Calculated properties

Co2GeSi (P21, monoclinic), -0.5% axial strain in the [010] direction
functional: CHGNet 0.3.0 (machine-learned potential)
average volume per atom: 11.6 Å³ per atom

antiperovskite Sc3AlC
functional: r²SCAN
density of states within about 0.2 eV of the Fermi energy: 0.132 states/eV per atom
modulus of rigidity (Hill average): 89.91 GPa
isotropic Young's modulus in the Voigt–Reuss–Hill (VRH) scheme: 209.9 GPa
second-order elastic constant C11: 232.5 GPa
second-order elastic constant C12: 41.46 GPa
second-order elastic constant C44: 86.37 GPa

ScAl3N4 (Pm-3m, cubic)
functional: HSEsol
computed band gap: 3.33 eV

CuSn3O4 (Pmm2, orthorhombic), fixed CdSn3O4 cell
functional: r²SCAN
density of states within about 0.2 eV of the Fermi energy: 0.252 states/eV per atom

CoAg2Al (R-3m, rhombohedral)
functional: EAM (force field)
second-order elastic constant C44: 38.65 GPa
ν_VRH: 0.350
longitudinal wave velocity of the polycrystalline aggregate: 4.885 km/s
polycrystalline transverse sound velocity: 2.346 km/s
Debye temperature from elastic wave velocities: 315.3 K

SrPbTiSnO6 (Pmm2), on the lattice of BaSrTiSnO6
functional: HSE
computed direct band gap: 4.121 eV

PtNi5Ge2Si4 (Pm), +3% biaxial strain in the (010) plane
functional: SCAN
density of states within about 0.4 eV of the Fermi energy: 0.283 states/eV per atom

TiSiO4 (I-4, tetragonal)
functional: GGA-PBEsol
modulus of rigidity (Hill average): 25.29 GPa
isotropic Young's modulus in the Voigt–Reuss–Hill (VRH) scheme: 69.97 GPa
second-order elastic constant C11: 138.3 GPa
second-order elastic constant C12: 70.85 GPa
second-order elastic constant C13: 89.67 GPa

TaV2MoCN3 (P3m1)
functional: GGA-PBEsol
DOS at EF: 0.263 states/eV per atom

SeCrO6 (P4cc), at 2.5 GPa
functional: GGA-PBEsol
average volume per atom: 11.9 Å³ per atom

Mg4Hg3O7 (R-3m, rhombohedral)
functional: r²SCAN
formation energy per atom: -1.72 eV atom⁻¹

TiO2 (Fd-3m, cubic), at 4.5 GPa
functional: PBE0
computed band gap: 5.80 eV
expt.: TiO2 (phase not stated) at ambient pressure: band gap 3.05 eV (above 800 K)